Computed values

Calculations on Ta at the [1-210](20-21) STGB in hcp Ru (tilt axis [1-210], boundary plane (20-21)) (substituting on the most open Ru site, one solute atom per 0.72 nm²) with DFT (r2SCAN) (remark: this method missed its lab check) yield a segregation energy ΔE_seg from a bulk Ru substitutional site (negative if bound) of -0.54 eV.